Computed values

reaction of Si(NH₂)₃-NHSiH₃ (Si3N4 cluster model) with two HF in water to break the Si–N bond, associative alternative to the most favorable pathway found, 1 M etchant as a preformed complex, 3 added explicit waters by PBE0-D3(BJ)/SMD//B3LYP-D4 (remark: this method missed its lab check; ωB97M-V's Si-N barriers are far below those from measured etch rates) → Gibbs free energy barrier at 25 °C (largest rise from the reactants or any preceding minimum) 46.2 kJ/mol
breaking of the W-O bond in a cluster model of WO₃, WO₂(OH)-OWO₂OH, on reaction with HBr in the aqueous phase, reactants plus 3 explicit H2O, preformed etchant complex conc. 1 M, incoming group attaches to the metal first by ωB97M-V/SMD//B3LYP-D4 (remark: this method missed its lab check; the metal has fewer neighbors than in many solids, so may react far more easily than its film; the metal may hold too few waters; ωB97M-V's barriers on metals are below measured ones; forms with a further bridge, which can be much lower, were left out) → Gibbs free energy barrier at 25 °C (largest rise from the reactants or any preceding minimum) 43.3 kJ/mol, log10(k_Eyring/s⁻¹) per bond at 25 °C with 1 mol/L pre-associated etchant 5.2
aqueous cleavage of the Zn-O bond of Zn(OH)(H2O)2-OGa(OH)2(H2O) (a cluster model of an oxide of In, Ga, Zn or Sn, such as IGZO or ITO) by H2O2 (keeping its O-O bond), explicit solvation by 3 further H2O, 1 mol dm⁻³ etchant, mechanism in which the metal first coordinates the new ligand by PBE0-D3(BJ)/SMD//B3LYP-D4 (remark: this method missed its lab check; the metal has fewer neighbors than in many solids, so may react far more easily than its film; the metal may hold too few waters; ωB97M-V's barriers on metals are below measured ones; forms with a further bridge, which can be much lower, were left out) → Gibbs free energy barrier at 25 °C (largest rise from the reactants or any preceding minimum) 17.1 kJ/mol, decadic logarithm of the Eyring–Polanyi rate per bond in s⁻¹ at 25 °C with etchant at 1 mol dm⁻³ 9.8
the aqueous cleavage of the Si-N bond of Si(NH2)3-NHSi(CH3)3 (a cluster model of SiCN) by HF2⁻, 3 further explicit waters, etchant at 1 mol/L, associative path by ωB97M-V/C-PCM//B3LYP-D4 (remark: this method missed its lab check; probably overstates the barrier, as another protonated group would leave first; ωB97M-V's Si-N barriers are far below those from measured etch rates) → Gibbs free energy barrier at 25 °C (largest rise from the reactants or any preceding minimum) 54.7 kJ/mol, decadic logarithm of the Eyring–Polanyi rate per bond in s⁻¹ at 25 °C with etchant at 1 mol dm⁻³ 3.2
the aqueous oxidation of the Si-H bond of Si(SiH3)3-H (a cluster model of silicon) by H2SO5, 3 further explicit waters, etchant at 1 mol/L, its parts already together, one-step oxidation by ωB97M-V/SMD//B3LYP-D4 (remark: this method missed its lab check; B3LYP-D4 and ωB97M-V disagree, so the saddle may be misplaced; probably too high, as this functional overestimates saddles with a long O-O bond) → Gibbs free energy barrier at 25 °C (largest rise from the reactants or any preceding minimum) 139.4 kJ/mol, log10(k_Eyring/s⁻¹) per bond at 25 °C with 1 mol/L pre-associated etchant -11.6
hydrolysis of the Si–O bond in Si(OH)₃-OZr(OH)₃ (zirconium silicate cluster model) by water in aqueous solution, 3 additional explicit water molecules, pure water, associative pathway, not the lowest one found by ωB97M-V/C-PCM//B3LYP-D4 (remark: this method missed its lab check; the metal has fewer neighbors than in many solids, so may react far more easily than its film; the metal may hold too few waters; forms with a further bridge, which can be much lower, were left out) → Gibbs free energy barrier at 25 °C (largest rise from the reactants or any preceding minimum) 89.6 kJ/mol
aqueous cleavage of the Si-O bond of Si(OH)2-O in the ring Si(OH)2O(SiH2O)4 (a cluster model of SiO2) by F⁻, 3 additional explicit water molecules, 1 M etchant, associative mechanism by ωB97M-V/C-PCM//B3LYP-D4 (remark: this method missed its lab check) → Gibbs free energy barrier at 25 °C (largest rise from the reactants or any preceding minimum) 47.3 kJ/mol, decadic logarithm of the Eyring–Polanyi rate per bond in s⁻¹ at 25 °C with etchant at 1 mol dm⁻³ 4.5
Sn-O bond-breaking step in wet etching of a tin-oxo resist by aqueous H₃PO₄ (cluster model Sn(OH)₃-OSn(OH)₂CH₃), 1 M etchant, 3 extra explicit solvent waters, competing path to the lowest found, bond from metal to incoming group forms first by ωB97M-V/SMD//B3LYP-D4 (remark: this method missed its lab check; rough, as a constrained structure stands in for a saddle; the metal has fewer neighbors than in many solids, so may react far more easily than its film; the metal may hold too few waters; ωB97M-V's barriers on metals are below measured ones; forms with a further bridge, which can be much lower, were left out) → Gibbs free energy barrier at 25 °C (largest rise from the reactants or any preceding minimum) 52.2 kJ/mol
breaking of the Ge-Sn bond in a cluster model of GeSn, GeH₂(OH)-SnH₃, on reaction with HF in the aqueous phase, 3 additional explicit water molecules, 1 M etchant, associative mechanism by ωB97M-V/SMD//B3LYP-D4 (remark: this method missed its lab check) → Gibbs free energy barrier at 25 °C (largest rise from the reactants or any preceding minimum) 114.6 kJ/mol, decadic logarithm of the Eyring–Polanyi rate per bond in s⁻¹ at 25 °C with etchant at 1 mol dm⁻³ -7.3, log10 of the bimolecular Eyring rate constant per bond (L mol⁻¹ s⁻¹, 25 °C, dilute limit) -7.3
Si-O bond breaking by HF(aq) plus H₃O⁺(aq) in SiO₂ modeled as a Si(OSiH₃)₂(OCH₃)-OSiH₃ cluster, associative alternative to the most favorable pathway found, 1 M etchant as a preformed complex, 3 added explicit waters by ωB97M-V/SMD//B3LYP-D4 (remark: this method missed its lab check) → Gibbs free energy barrier at 25 °C (largest rise from the reactants or any preceding minimum) 61.8 kJ/mol
aqueous cleavage of the Si-N bond of SiF2-NH in the ring SiF2NH(SiH2NH)2 (a cluster model of silicon nitride) by F⁻, 3 additional explicit water molecules, 1 M etchant, associative mechanism by r²SCAN-D4/SMD//B3LYP-D4 (remark: this method missed its lab check; ωB97M-V's Si-N barriers are far below those from measured etch rates) → Gibbs free energy barrier at 25 °C (largest rise from the reactants or any preceding minimum) 70.5 kJ/mol, decadic logarithm of the Eyring–Polanyi rate per bond in s⁻¹ at 25 °C with etchant at 1 mol dm⁻³ 0.4
hydrolysis of the Si-Si bond in Si(OH)F₂-SiH₃ (a cluster model of silicon) in aqueous solution, associative mechanism, in pure water, 3 extra water molecules treated explicitly by ωB97M-V/SMD//B3LYP-D4 (remark: this method missed its lab check) → Gibbs free energy barrier at 25 °C (largest rise from the reactants or any preceding minimum) 93.3 kJ/mol, per-bond log10 TST rate (rate in s⁻¹) in water alone at T = 25 °C -3.6
the aqueous cleavage of the B-O bond of [B(OH)F2-OSiH3]⁻ (a cluster model of borosilicate glass) by HF, 3 further explicit waters, etchant at 1 mol/L, dissociative path by ωB97M-V/C-PCM//B3LYP-D4 (remark: this method missed its lab check; rough, as its top isn't a saddle) → Gibbs free energy barrier at 25 °C (largest rise from the reactants or any preceding minimum) 73.7 kJ/mol, decadic logarithm of the Eyring–Polanyi rate per bond in s⁻¹ at 25 °C with etchant at 1 mol dm⁻³ -0.1
reaction in which peracetic acid oxidizes the Ge–Si bond of the SiGe model cluster GeH₃–SiH₃ in water, oxidation in a single elementary step, 1 molar etchant, 3 more waters included explicitly by r²SCAN-D4/SMD//B3LYP-D4 (remark: this method missed its lab check; ωB97M-V's barriers for Ge and SiGe are far above those from measured etch rates) → Gibbs free energy barrier at 25 °C (largest rise from the reactants or any preceding minimum) 72.4 kJ/mol, decadic logarithm of the Eyring–Polanyi rate per bond in s⁻¹ at 25 °C with etchant at 1 mol dm⁻³ 0.1
H₂PO₄⁻-mediated Al–N bond scission in the AlN model cluster Al(OH)₂(H₂O)-NHAl(OH)₂(H₂O) in water, 1 M etchant, 3 extra explicit solvent waters, competing path to the lowest found, bond from metal to incoming group forms first by ωB97M-V/C-PCM//B3LYP-D4 (remark: this method missed its lab check; the metal has fewer neighbors than in many solids, so may react far more easily than its film; the metal may hold too few waters; ωB97M-V's barriers on metals are below measured ones; forms with a further bridge, which can be much lower, were left out) → Gibbs free energy barrier at 25 °C (largest rise from the reactants or any preceding minimum) 33.1 kJ/mol
aqueous cleavage of the Si-N bond of Si(OPO(OH)2)(OH)2-NHSiH3 (a cluster model of nitride in phosphoric acid) by H3PO4, 3 additional explicit water molecules, 1 M etchant, associative mechanism by PBE0-D3(BJ)/SMD//B3LYP-D4 (remark: this method missed its lab check; ωB97M-V's Si-N barriers are far below those from measured etch rates) → Gibbs free energy barrier at 25 °C (largest rise from the reactants or any preceding minimum) 27.7 kJ/mol, decadic logarithm of the Eyring–Polanyi rate per bond in s⁻¹ at 25 °C with etchant at 1 mol dm⁻³ 7.9
HF-assisted water attack on Si(SiH₃)₃–Br (molecular model of halogen-etched silicon) with Si–Br bond rupture in aqueous solution, plus 3 explicit H2O, etchant conc. 1 M, proceeding directly with no adduct on a path other than the lowest found by DLPNO-CCSD(T)/CBS//B3LYP-D4 plus ωB97M-V/SMD solvation (remark: this method missed its lab check) → Gibbs free energy barrier at 25 °C (largest rise from the reactants or any preceding minimum) 59.4 kJ/mol
wet-etch reaction in which aqueous OH⁻ breaks the Si-Si bond of silicon modeled as a SiH₂(SiH₃)-SiH₃ cluster, 3 additional explicit water molecules, 1 M etchant, associative mechanism by PBE0-D3(BJ)/SMD//B3LYP-D4 (remark: this method missed its lab check) → Gibbs free energy barrier at 25 °C (largest rise from the reactants or any preceding minimum) 58.5 kJ/mol, decadic logarithm of the Eyring–Polanyi rate per bond in s⁻¹ at 25 °C with etchant at 1 mol dm⁻³ 2.5
the aqueous oxidation of the Ge-Ge bond of GeH3-GeH3 (a cluster model of germanium) by H2O2, 3 further explicit waters, etchant at 1 mol/L, one-step oxidation by PBE0-D3(BJ)/SMD//B3LYP-D4 (remark: this method missed its lab check; B3LYP-D4 and ωB97M-V disagree, so the saddle may be misplaced; ωB97M-V's barriers for Ge and SiGe are far above those from measured etch rates) → Gibbs free energy barrier at 25 °C (largest rise from the reactants or any preceding minimum) 156.2 kJ/mol, decadic logarithm of the Eyring–Polanyi rate per bond in s⁻¹ at 25 °C with etchant at 1 mol dm⁻³ -14.6
aqueous cleavage of the Si-Si bond of Si(SiH3)(PH2)(OH)-SiH3 (a cluster model of silicon with phosphorus) by OH⁻, 3 additional explicit water molecules, 1 M etchant, associative mechanism by LC-ωPBE-D3(BJ)/SMD//B3LYP-D4 (remark: this method missed its lab check) → Gibbs free energy barrier at 25 °C (largest rise from the reactants or any preceding minimum) 62.1 kJ/mol, decadic logarithm of the Eyring–Polanyi rate per bond in s⁻¹ at 25 °C with etchant at 1 mol dm⁻³ 1.9
aqueous cleavage of the Si-N bond of Si(OH)3-NH2 (a cluster model of silicon nitride) by water (helped by acetic acid), 3 additional explicit waters, etchant concentration 1 mol/L, associative mechanism, alternative to the lowest-energy path located by LC-ωPBE-D3(BJ)/SMD//B3LYP-D4 (remark: this method missed its lab check; ωB97M-V's Si-N barriers are far below those from measured etch rates) → Gibbs free energy barrier at 25 °C (largest rise from the reactants or any preceding minimum) 20.8 kJ/mol
Si–C bond cleavage by H₃PO₄ in the low-k organosilicate cluster model Si(OSiH₃)₃-CH₃ in aqueous solution, 3 additional explicit waters, etchant concentration 1 mol/L, associative mechanism, alternative to the lowest-energy path located by PBE0-D3(BJ)/SMD//B3LYP-D4 (remark: this method missed its lab check) → Gibbs free energy barrier at 25 °C (largest rise from the reactants or any preceding minimum) 190.1 kJ/mol
breaking of the Si-O bond in a cluster model of SiO₂, Si(OH)₃-OSiH₃, on reaction with HCl in the aqueous phase, 3 more explicit waters, c(etchant) = 1 mol/L, etchant preassembled, direct reaction with no adduct, alternative to the lowest route found by ωB97M-V/C-PCM//B3LYP-D4 (remark: this method missed its lab check) → Gibbs free energy barrier at 25 °C (largest rise from the reactants or any preceding minimum) 88.1 kJ/mol
Si–O scission by 2 HF(aq) in the Si(OH)₂F-OSiH₃ cluster representing SiO₂, explicit solvation by 3 extra waters, 1 molar etchant in preassociated form, associative channel by LC-ωPBE-D3(BJ)/SMD//B3LYP-D4 (remark: this method missed its lab check) → Gibbs free energy barrier at 25 °C (largest rise from the reactants or any preceding minimum) 52.2 kJ/mol, log10(k_Eyring/s⁻¹) per bond at 25 °C with 1 mol/L pre-associated etchant 3.6